sinoite (Si2N2O), cobalt-for-silicon substitution, charge 0, spin 5/2, about C1 symmetry, nucleus: O with 1 Si at 1.60 Å and 1 Co at 1.78 Å, 1.78 Å from the atom with the most spin; HSE06; Fermi contact hyperfine coupling a_iso of ¹⁷O: -20.1 MHz; uniaxial hyperfine constant b of the oxygen-17 nucleus (A∥ = a + 2b): -2.48 MHz; e²qQ/h for ¹⁷O: -3.55 MHz; nuclear quadrupole coupling asymmetry η: 0.09; ∫(ρ↑ − ρ↓) dV over the atom's Voronoi cell: 0.269 electrons; s-projected spin magnetization within the atom's PAW sphere: 0.013 electrons
gaseous Si(GeH3)(NMe2)3, name: tris(dimethylamino)(germyl)silane; ωB97M-V//ωB97X-D3(BJ); ΔE_relax (cation, neutral geometry → cation geometry): -0.42 eV
wurtzite Al0.75Sc0.25N with Hf on 6.25% of the cation sites and compensating vacancies on 2.08% of the cation sites, (0001) film at -1% biaxial strain, one quasi-random Al32Sc12Hf3N48 cell, uniform polarization reversal through the layered hexagonal structure; LDA (remark: not checked against measurements); switching barrier Eb: 210.5 meV per formula unit; ΔE(reversed − initial), same dopant site occupancy: 9.3 meV per formula unit; Ps along c (ΔP/2): 107.2 μC/cm2
4H-SiC (P63mc) with a substitutional Pb concentration of 3.0×10²¹/cm³ (6.25% of C lattice sites), r2SCAN cell dimensions of the dopant-free crystal, periodic neutral dopants, h site 4-fold coordinated by Si, local point group 3m, spin-orbit effects excluded; LAK on r2SCAN geometries (remark: not checked against measurements; the structure may be peculiar to so small a cell; another form is close in energy, and other methods may prefer it; the doped cell is a semimetal); computed mean energy of the second-lowest Pb p level in the gap (above the valence band edge): 2.84 eV; computed bottom of the second-lowest Pb p level in the gap (above the valence band edge): 2.63 eV; computed top of the second-lowest Pb p level in the gap (above the valence band edge): 3.06 eV; filling of the second-lowest Pb p level in the gap: 14 %; share on Pb of the second-lowest Pb p level in the gap: 37 %
amorphous Ni60Al15O25, melt-quenched, begun with parallel moments, atoms at rest; PBEsol + Kubo-Greenwood (remark: this method missed its lab check on glasses; its elements have begun to separate, so it may depend on the cell's size; a learned potential made the glass); ρ0 of the parallel-spin channel alone, relative to the starting moments: 450 micro-ohm cm; ρ0 of the antiparallel-spin channel alone, relative to the starting moments: 310 micro-ohm cm
amorphous-phase In2O3, O atom (neighbours In at 2.07 Å (which has 5 O), In at 2.08 Å (5 O), In at 2.11 Å (4 O)), defect-free, melt-quenched sample 7, broadened by 1 eV, energy scale aligned to the experimental peak of ZnO; r2SCAN with half a core hole (remark: not checked against measurements; a learned potential made the glass); O K-edge absorption intensity at the top of peak 1 of 4 (as a cross section): 1.19 Mb; oxygen K-edge photoabsorption cross section at peak 2 of 4: 0.92 Mb; O K-edge XANES peak cross-section (peak 3 of 4): 0.57 Mb; σ_abs at the 4th of 4 O K-edge maxima: 0.60 Mb
isolated Co adatom on Al(111) under 1.5% biaxial compressive strain; PBEsol (remark: not checked against measurements; the adatom is metastable, as it's lower once it enters or rearranges the surface; functionals disagree on its spin); hopping barrier along the easiest diffusion direction: 0.056 eV
thermal ALD of Ir on Ir(211) from Ir(CH2CHCHCH2)Cp, then O2, doses: 10 Pa for 2 s then 100 Pa for 10 s, with 5 s purges; a mean-field microkinetic model on optB88-vdW//rev-vdW-DF2 (worse than guessing on published processes) (remark: this model missed its lab check; every site acts as a step edge in the model; the precursor already loosens a ligand as it lands; the model has no sink for the precursor's carbon, so any that stays limits growth; crowding rests on a rough rule; self-limited growth; the outcome rests on a by-product's vapour pressure, which is very unsure); net Ir gain per ALD cycle at a substrate temperature of 400 °C: 9.7 atoms/nm²
bare Mo(110) surface, band of the symmetric Co-C stretch of CH bonded to two C and Co (one mode per cell) at the reacting site after the step CoCp(CO)2 → Co(C5H5)(CO)* + CO*, 1.1 nm² surface cell; rev-vdW-DF2 (remark: the product may have lower forms); mean length of the bonds involved in the stretch: 2.087 Å
bare Si(100)-p(2×2) with asymmetric dimers, reaction SiH2I2 → SiH2I* + I* (dissociative adsorption), cell area 1.18 nm²; r2SCAN+rVV10 (remark: its k-points omit Γ, so the gap may be too wide); highest occupied orbital energy E_HOMO of the unreacted slab (vacuum level at zero): -5.35 eV; slab ε_LUMO referenced to the vacuum level (before reaction): -4.90 eV
interstitial H near the interfaces of the ZrO2/SiO2/Si(001) structure, 1.3 Å into the amorphous SiO2 from interface 1, the upper (001) face of Si against SiO2, bonded to 1 O at charge +1, bonded to 1 Si at charge -1; HSE06 (remark: one site in one model); net spin moment, q = +1: 0.00 μB; shortest bond length of the H atom, to O, charge state +1: 0.994 Å; IAO atomic charge of H for the defect in charge state +1: 0.39 e
HfO2(-111) (monoclinic, fluorinated surface, 18.3 F/nm²), reaction Hf(hfac)4* → Hf vacancy + Hf(hfac)4(g) at a top Hf atom (originally bonded to 6 F; already out on the surface, 6.3 Å from its lattice site), for a reconstructed variant of the surface, lateral cell area 1.31 nm²; ωB97M-V//r2SCAN+rVV10 (remark: not checked against measurements; crowded by its periodic images; the surface has many rebuilt forms, and lower ones may exist; the surface is metastable, as it has a lower form); energy required for desorption of the etch product: 2.77 eV
clean amorphous InGaZnO4 surface, C atom (in C5HF6O2; bonded to O and 2 C; one of 2 alike) of reacted hexafluoroacetylacetone (enol) (split into C5HF6O2 (on In and Zn) and H (on O)), 0.86 nm⁻² coverage; HSE06 ΔSCF on r2SCAN+rVV10 geometries (remark: not checked against measurements; one small patch, and a learned potential made the glass; other products may be lower; less sure, as electrons probably drifted into a level that the hole pulls down); core-level C 1s binding-energy shift (relative to C bonded to O and 2 C in gaseous Hhfac, a mean over 2 such atoms): -0.72 eV
amorphous gallium-zinc oxide (2:1 Ga:Zn), O atom (bonded to 2 Ga and 1 Zn; 3.95 Å from the defect) at interstitial H (charge +1; as a hydroxyl; nearest metals Ga at 2.3 Å, Zn at 2.4 Å, Ga at 2.5 Å, Ga at 2.5 Å and Zn at 2.6 Å); r2SCAN (remark: such values missed their lab check; a learned potential made the glass; the sign means little, as η is near 1); ¹⁷O quadrupolar coupling constant C_Q: -4.84 MHz; asymmetry parameter of the nuclear quadrupole interaction: 0.98
the reaction Ru(acac)3(g) + 27/10 SiH4(g) → Ru(s) + 27/10 SiH3OC(CH3)(CHC(CH3)(O))(g) + 3/10 CO2(g) + 6/5 CH4(g), acac: acetylacetonate; ωB97M(2) with measured sublimation enthalpies (remark: the same calculation in ωB97M-V missed its lab check); reaction enthalpy at 298 K: -2.53 eV
GaMe3 adsorbed on bare amorphous Al2O3, adsorbed as the whole molecule, 0.90 per square nanometre; r2SCAN+rVV10 in VASP (remark: not checked against measurements; partly dissociated, with a bond stretched by over 18%; one small patch, and a learned potential made the glass; at best metastable, as a reacted form is lower in r2SCAN+rVV10); adsorption energy, negative when adsorption is favourable: -1.94 eV
atomic O adlayer on Al-terminated NiAl(100), supercell area of 1.0 nm²; rev-vdW-DF2 (remark: the surface itself rearranges; may be far too high, as forms that rebuild the surface were set aside); work function Φ at 8.0 nm⁻²: 4.51 eV; average net Bader charge on each adsorbate at 8.0 nm^-2: -1.72 e
otherwise clean AlAs(110), reaction Ga(CH3)2* → GaCH3* + CH3* (decomposition of an adsorbed fragment; the group's CH3 moves to a surface Al atom that is three or more bonds from its site, and its Ga atom bonds to a surface As atom that is two bonds from its site) at two bonded surface atoms (Al-CH3 and As-Ga(CH3)2), 1.36 nm² cell; rev-vdW-DF2//r2SCAN+rVV10 (remark: not checked against measurements); reaction energy, E(products) − E(reactants): 0.43 eV; ΔE to the best-site product found: -0.02 eV
hydroxylated wurtzite ZnO(0001) (5.6 bridging OH/nm²), surface Zn atom (bonded to 3 O, and to C of the adsorbate; 1.0 Å below the adsorbate-free surface's top heavy atom) beside reacted AlEt3 (split into C4H10Al (on O) and C2H5 (on Zn)), 0.92 nm⁻² coverage; r2SCAN on r2SCAN+rVV10 geometries (remark: the slab has an unscreened polarization field; other products may be lower); Bader atomic charge q(Zn) in the electronic ground state: 1.09 e; Bader charge of Zn with the core hole (hole charge included): 1.67 e
a-In–Ga–Zn–O with cation ratio In:Ga:Zn = 1:3:6, Zn atom (bonded to 4 O; 3.08 Å from the defect) at an O vacancy with one H 2.3 Å away (charge -1; as H on metal; the missing O was bonded to 1 Ga and 3 Zn; the metals nearest to the vacant site are Ga at 1.5 Å, Zn at 1.7 Å, Zn at 1.7 Å, Zn at 2.6 Å and In at 3.4 Å); r2SCAN (remark: not checked against measurements; a learned potential made the glass; metals trap two of the electrons, and in HSE06 such forms are almost never as stable as charge +1; without the cell's charged background, about 0.2 eV higher per unit of positive charge; with the core hole its sign may differ); initial-state Zn 1s core-level binding energy shift relative to the Zn average in the defect-free film: -0.09 eV; initial-state Zn 1s core-level binding energy shift relative to the same atom in the defect-free structure: 0.00 eV
[WO2(C2H4O2)2(OH)2] = [WO2(C2H3O2)2(OH)(H2O)]⁻ + H⁺ in aqueous solution, ligand, in any protonation state: acetate; r2SCAN-D4/SMD//B3LYP-D4 with no outer waters and a literature proton hydration energy (remark: the same calculation in ωB97M-V/SMD missed its lab check; the method's mean absolute error on like measurements is 4.0 log units); pKa (25 °C): 1.2
Al1 Rh1 [Pm-3m, no. 221], vacancy-assisted osmium migration, Rh-site substitutional–vacancy pair, vacancy also on the Rh site; optB86b-vdW on r2SCAN geometries (remark: the same calculation in r2SCAN missed its lab check); Ea for diffusion at constant cv: 4.46 eV
C1 Hf1 [Fm-3m, no. 225], Al in solid solution, chemical-potential range limited by precipitation of the pure elements or by vacancies forming spontaneously, without other compounds as competing phases; optB86b-vdW on r2SCAN geometries (remark: the same calculation in r2SCAN missed its lab check; this route is in doubt); Q (V_Hf mechanism, equilibrium, Hf-rich, from the most stable site): 12.01 eV; equilibrium activation energy for diffusion by the Hf vacancy mechanism, relative to its most stable site (C-rich limit): 10.59 eV
amorphous In-Zn oxide (In:Zn = 2:1), O atom (bonded to 2 In and 1 Zn; 3.32 Å from the defect) at interstitial H (charge +1; as a hydroxyl; nearest metals In at 2.6 Å, In at 2.6 Å, In at 2.9 Å, In at 3.4 Å and In at 3.5 Å); LAK on r2SCAN geometries (remark: such values missed their lab check; a learned potential made the glass); ¹⁷O quadrupolar coupling constant C_Q: 3.57 MHz